Calculations on 4H-SiC (P63mc) with Pb on 1.56% of the C sites (7.6×10²⁰ cm⁻³) (periodic array of neutral dopants, site beside 4 Si (hexagonal), at the undoped r2SCAN lattice, site symmetry 3m) with r²SCAN (remark: not checked against measurements; another form is close in energy, and other methods may prefer it) yield a lattice strain along c if the cell were freed of 0.654 %, a lattice strain perpendicular to c if the cell were freed of 0.635 %, a linear lattice strain per dopant density of 8.48 Å³ and a calculated change in the band gap from the dopants' lattice strain alone of 0.000 eV.